Crystal  Space group  Case  Theory  Remark  Result  experiment
V₆WMo  Amm2  -  rSCAN  -  density of states within about 0.2 eV of the Fermi energy 1.299 states/eV per atom  -
TaZr₂TiN₂  Amm2  -  MS0  -  density of states within about 0.2 eV of the Fermi energy 0.439 states/eV per atom  -
BaPdO₃  P6₃22  -  SCAN+rVV10  -  volume 16.8 Å^3/atom  -
AlAsSiSe  P3m1  -  rev-vdW-DF2  doubtful: two programs disagree under rev-vdW-DF2  calculated E_gap 0.87 eV  -
Li₂ZnF₄  I4/mmm  -  TASK  -  m_e* 0.75 m_0  -
CaMo2O4  I41/amd  +3.6% uniaxial strain along [100], other dimensions held  r2SCAN  -  magnetic moment 0.00 Bohr magnetons per atom  -
MoSnS₂Se₂  Pm  -  LDA  doubtful: it includes the strain energy of another functional's geometry  ΔE_f -0.45 eV/atom  -
Y₂IrSi₂  P4/mbm  -  LDA  -  density of states within about 0.2 eV of the Fermi energy 0.492 states/eV per atom  -
BaCu₂Al₃  P6/mmm  -  SCAN  -  density of states within about 0.2 eV of the Fermi energy 0.360 states/eV per atom  -
Cs₂AgRhF₆  Fm-3m  -  SevenNet-0 (machine-learned potential)  -  volume 18.3 Å^3/atom  -
La₂TiNbGe₂  P-4m2  +2% biaxial strain in (001), no Poisson relaxation  PBEsol  without LO-TO splitting  highest-frequency Γ mode without LO–TO splitting 243 cm^-1  -
MoN2  Fd-3m  -  sX-LDA  -  calculated E_gap 0.48 eV  -
Hg6S2Te3Se  Cm  -  Stillinger-Weber (force field)  without LO-TO splitting  highest-frequency Γ mode without LO–TO splitting 325 cm^-1  -
Ni₂Si  Fm-3m  in the Ir₂Si lattice  r²SCAN+rVV10  -  calculated E_gap 0.00 eV  unstrained Ni2Si (Pnma): band gap 0 eV (metallic, no gap)
ZnZr₂Sn  I4/mmm  -  PBEsol  -  θ_D from elastic constants 316.8 K  -
Mg₂EuAs₂  P-3m1  -1.5% biaxial strain in (0001), no Poisson relaxation  PBEsol  -  lowest zone-centre optic mode frequency (negative when imaginary) 110.0 cm^-1  -
Sr₂TiRuO₆  I4/m  external pressure of 10 GPa  TM  -  density of states within about 0.2 eV of the Fermi energy 0.215 states/eV per atom; electron spin polarization in an energy window around E_F -93.33 %; largest atomic spin magnetic moment 1.362 μ_B  -
Zr₃S₄Te₂  P-3m1  -  rVV10  -  density of states within about 0.2 eV of the Fermi energy 0.277 states/eV per atom  -
Cd2InPN4  Pmn21  -  r2SCAN  -  hole eff. mass (directional harmonic avg.) 1.089 m_0; frequency of the highest optical mode at Γ in the computed cell 903.1 cm^-1  -
Sc₄InN₂S  P-6m2  in the Sc₄InC₂S lattice  PBEsol  -  ρ_ph(300 K) in the ab plane 21.64 μΩ cm; c-axis electron-phonon resistivity at 300 K 413.5 μΩ cm; electron-phonon coupling strength λ 0.413; electron mean free path (EMFP) at 300 K 5.277 nm  -
MoPt₂Au₂  P-3m1  -1% [1-100] uniaxial strain  r2SCAN  without LO-TO splitting  highest-frequency Γ mode without LO–TO splitting 231 cm^-1  -
ZrIn₂Ga  I4/mmm  -  r2SCAN  -  lowest zone-centre optic mode frequency (negative when imaginary) 86.50 cm^-1  -
YGaP₂  P-4m2  -  PBEsol  -  ΔE_f -0.55 eV/atom  -
MgCd3S4  P-43m  -  LDA  -  volume 23.3 Å^3/atom  -